DFT results

r2SCAN+rVV10 run on Br5EuRb2 [Pnma, no. 62] finished: saturation magnetization = 0.26 T
r2SCAN+U run on FeWO3F2 [Cmcm] finished: shear modulus = 48.1 GPa, Young's modulus E = 125 GPa, Poisson's ratio = 0.30, volumetric mass density = 5.96 g/cm3, inverse volume compressibility = 97.1 GPa, universal anisotropic index = 1.7
HSE run on BaBe2F8Hg [C2/m, no. 12] finished: theoretical VBM–CBM gap = 5.64 eV
r²SCAN run on AgOSc2Y [P4/mmm, no. 123] finished: dip position in the reflection spectrum = 620 nm, dip reflectance = 47 %
r²SCAN run on La2PtSi [P21/m] finished: theoretical band gap including spin-orbit coupling = 0.00 eV
r²SCAN run on Pt8RhY3 [R3m, no. 160] finished: size of the spin moment per rhodium atom with spin-orbit interaction included = 0.64 Bohr magnetons
r2SCAN+U run on AgCl8Li2Pu [P-1, no. 2] finished: energy above hull (E_hull) = 32 meV atom⁻¹, volumetric mass density = 3.54 g/cm3
r²SCAN run on Cu7GeZn4 [P-1, no. 2] finished: principal component of the electric field gradient at the germanium site = 1.65 ×10²¹ V/m², Ge-site field-gradient asymmetry parameter = 0.34, absolute value of eQV_zz/h at the germanium nucleus = 7.81 MHz, frequency of the uppermost Ge NQR line = 1.29 MHz
r2SCAN+rVV10 run on AmCoCsSe3 [Cmcm, no. 63] finished: Cs 5p electron count per atom (filled states) = 6.0, occupied Cs 5p band centre relative to EF = -8.58 eV, Co 3d electron count per atom (filled states) = 7.5, occupied Co 3d band centre relative to EF = -2.72 eV, Am 6d electron count per atom (filled states) = 2.1, Am 5f electron count per atom (filled states) = 6.4
r²SCAN run on Pt3Cu4Au2 [C2/m] finished: real relative permittivity (n² − k²) at 633 nm = -11, absorptive part ε2 of the complex permittivity for 633 nm light = 20
r²SCAN run on Al2Au8V [Cm, no. 8] finished: minimum Au–Al interatomic distance = 2.56 angstrom, minimum V–Au interatomic distance = 2.78 angstrom
r²SCAN run on BaCd2O2S2Sr [P3m1, no. 156] finished: mean Ba Bader volume = 26.2 Å^3, mean Sr Bader volume = 18.9 Å^3, mean Cd Bader volume = 20.1 Å^3, mean O Bader volume = 18.6 Å^3, mean S Bader volume = 29.7 Å^3
r²SCAN run on CuO8RhS2 [C2/m, no. 12] finished: spin polarization at EF = -100 %
r2SCAN+rVV10 run on S2Se3 [Cc, no. 9] finished: pressure coefficient of the band gap dE_g/dP = 72.9 meV/GPa, theoretical band-gap deformation potential dE_g/d ln V = -0.38 eV, theoretical volume deformation potential of the minimum direct band gap = 0.99 eV, inverse volume compressibility = 5.3 GPa
r²SCAN run on Al3IrPd2Sc3 [P-62m, no. 189] finished: bulk modulus K = 123 GPa
HSE run on ClCu4S3 [Pmn21, no. 31] finished: theoretical VBM–CBM gap = 0.00 eV
r²SCAN run on Ho3Rh9Sn3Si2 [P-62m] finished: bulk modulus K = 170 GPa
r²SCAN run on Cu3S2Se2Sn [C2, no. 5] finished: average Bader charge of Cu = 0.52 e, average Bader charge of Sn = 1.35 e, average Bader charge of Se = -0.64 e, average Bader charge of S = -0.82 e
r²SCAN run on GaInIr [Pnma, no. 62] finished: abs. cross section per particle volume (small sphere in water, 400–700 nm) = 14 μm²/μm³, abs. cross section per particle volume (small sphere in water, 700–1350 nm) = 6.3 μm²/μm³
r²SCAN run on CaGe2Pd4Sr [P-6m2, no. 187] finished: minimum Pd–Ge interatomic distance = 2.57 angstrom, minimum Ca–Pd interatomic distance = 2.95 angstrom, minimum Sr–Pd interatomic distance = 3.17 angstrom
r2SCAN+U shifted to the HSE06 gap run on Ni5O8 [C2/m] finished: refractive index at 589 nm in a direction 21° from the a axis = 3.39, refractive index at 589 nm for light polarized along b = 3.55, refractive index at 28° from [001] at a wavelength of 589 nm = 3.78
r2SCAN+rVV10 run on CePbRb2S4 [P2/m, no. 10] finished: hole eff. mass (6° from a) = 0.47 m_e, b-axis hole effective mass = 1.3 m_e, hole effective mass at 6° from the normal to the ab plane = 3.4 m_e
r²SCAN run on Ir3La2NiSi4 [P-4m2, no. 115] finished: formation energy from the elements = -0.98 eV per atom
r²SCAN run on AgS2V [P63/mmc, no. 194] finished: average volume per atom = 17.5 Å^3/atom
r²SCAN run on GeTaV [P4/nmm, no. 129] finished: DOS at EF with SOC = 0.44 per eV per atom
r²SCAN run on CoNbNi [Cmcm, no. 63] finished: N(EF) = 0.49 per eV per atom
r²SCAN run on tI32-BaGe3 finished: Ba 5p electron count per atom (filled states) = 5.9, occupied Ba 5p band centre relative to EF = -13.81 eV, Ge 4s electron count per atom (filled states) = 1.6, occupied Ge 4s band centre relative to EF = -7.90 eV, Ge 4p electron count per atom (filled states) = 2.9, occupied Ge 4p band centre relative to EF = -2.91 eV
r2SCAN+rVV10 run on C14H22I2N2O4PtS2 [P-1, no. 2] finished: elastic constant C11 = 16.7 GPa, elastic constant C12 = 9.6 GPa, elastic constant C13 = 12.0 GPa, elastic constant C22 = 19.8 GPa, elastic constant C23 = 11.2 GPa, elastic constant C33 = 18.3 GPa
r²SCAN run on Fe4HfMo [F-43m, no. 216] finished: formation energy from the elements = -0.02 eV per atom
r²SCAN run on Ca4Pd2Sr [P21/m, no. 11] finished: average Bader charge of Sr = 1.14 e, average Bader charge of Ca = 1.05 e, average Bader charge of Pd = -2.66 e
r2SCAN+rVV10 run on AgBSe2 [P-1, no. 2] finished: pressure coefficient of the band gap dE_g/dP = -179 meV/GPa, theoretical band-gap deformation potential dE_g/d ln V = 2.86 eV, theoretical volume deformation potential of the minimum direct band gap = 2.86 eV, inverse volume compressibility = 16.0 GPa
r²SCAN run on Sc4InSbO [Cmcm] finished: Sb 5s electron count per atom (filled states) = 1.6, occupied Sb 5s band centre relative to EF = -10.42 eV, Sb 5p electron count per atom (filled states) = 4.0, occupied Sb 5p band centre relative to EF = -3.59 eV, O 2p electron count per atom (filled states) = 4.9, occupied O 2p band centre relative to EF = -6.82 eV